Task: estimate the HSEsol result for VPdSi2 (vanadium palladium silicide) (P4/mmm, tetragonal).
Answer: D(E) averaged from about 0.2 eV below to about 0.2 eV above E_F 0.493 states/eV per atom and average v_F 5.088 10⁵ m/s

Task: estimate the PET-MAD-S 1.6 (machine-learned potential) result for At3Tl2 (I41/amd, tetragonal).
Answer: single-crystal elastic constant C44 4.67 GPa, Poisson's ratio ν_H in the Hill approximation 0.356, aggregate compressional wave velocity V_P 1.928 km/s, speed of sound (shear waves, polycrystal) 0.911 km/s and Θ_D (elastic) 87.02 K